| Formula | System | observed | Theory | Result |
|---|---|---|---|---|
| β-tridymite silicon(IV) oxide | under uniaxial strain of +1.2% in the [11-20] direction | SiO2 (amorphous): electron mass 0.5 m_e (film, tunnelling effective mass, thermally grown thin oxide, Fowler-Nordheim tunnelling) | DFT-PBEsol | CBM effective mass 0.58 m0 |
| ordered WS1.5Se0.5 | free-standing 2D crystal | - | DFT-PBEsol | directionally averaged hole effective mass (harmonic mean) 0.426 m0 |